According to GGA-PBE, a two-dimensional structure of Br1 Hf1 N1 has a calculated band gap E_g of 2.17 eV.

At the LDA (VWN) level, In1 S1 (C2/m, No. 12) (biaxially strained by +3% in the (010) plane) shows a calculated band gap E_g of 0.45 eV. Experimentally, unstrained In1 S1 (orthorhombic, Pnnm) has a band gap of 2.07 eV (4.2 K).